Simulation summary

gaseous Ir(OMe)2 (name: dimethoxoiridium) was studied in ωB97M-V//ωB97X-D3(BJ) (remark: a ground state's spin is unsure), where its electronic energy of the quartet relative to the doublet equals 0.13 eV.

Within transition-state theory on rev-vdW-DF2//r²SCAN+rVV10, the reaction C3H7O* → C3H6O + H* at a full inhibitor layer of isopropanol (bound by iPrOH → C3H7O* + ½ H2; 3.8 per nm²) on bare Ru(0001) (1.57 nm² cell) (remark: r2SCAN+rVV10 missed its lab check on layers' densities and losses) is found to have an Ea for desorption of the gaseous product (Arrhenius, 250 °C) of 0.65 eV and a 250 °C desorption rate constant of the gaseous product, as log10(k/s⁻¹) of 11.1.

lanthanum-doped wurtzite Al₀.₇₅Sc₀.₂₅N (8.33% of cation sites) ((0001) film, +1% biaxial strain, one Al₃₂Sc₁₂La₄N₄₈ SQS) was studied in r²SCAN+rVV10 (remark: not checked against measurements), where its basal-plane static dielectric constant at fixed strain equals 10.95 and its static dielectric constant along c at fixed strain equals 15.27.

Within r²SCAN + one-dimensional multiphonon theory with HSE06 coupling, a Pd_{Si} center in β-silicon nitride (spin state with total moment 1 μB for defect charge +1 and 2 μB for defect charge 0) (remark: the spin is unsure; such values missed their lab check badly, and real capture can be far faster) is found to have a direct multiphonon-emission cross section for valence-band hole capture at 300 K, q = 0 of 4.9e-16 cm².

the gas-phase reaction Al(CH3CH2CH2CH2)(CH3)2 → Al(C2H5)(CH3)2 + C2H4 was studied in ωB97M-V//PBE0-D3(BJ) (remark: this method missed its lab check on main-group barriers), where its one-step enthalpy of activation, 298 K equals 166.3 kJ/mol.

Within HSE06-D3(BJ)//r²SCAN+rVV10, (cyclopentadienyl)tris(dimethylamido)zirconium adsorbed on amorphous HfO₂ with 6.7 OH/nm² (lateral cell area: 1.19 nm²) (remark: not checked against measurements; includes a rearrangement of the surface; one patch of a glass that a learned potential made) is found to have a ΔE_ads for the molecularly adsorbed state (negative = stable) of -1.75 eV.

Within CCSD(T)//ωB97X-D3(BJ), the gas-phase dissociative electron attachment e⁻ + THF → C4H7O⁻ (SMILES [CH]1CCCO1) + H (parent molecule: tetrahydrofuran) (remark: not checked against measurements) is found to have a thermodynamic threshold energy at 0 K of 4.06 eV.

Within RPBE//rev-vdW-DF2, the Langmuir–Hinshelwood step SiF(a) + H(a) → HF(a) + Si(a) on the Si-terminated (011) face of IrSi (cell edges ordered b < a < c) is found to have an activation energy relative to the separately adsorbed reactants of 1.98 eV.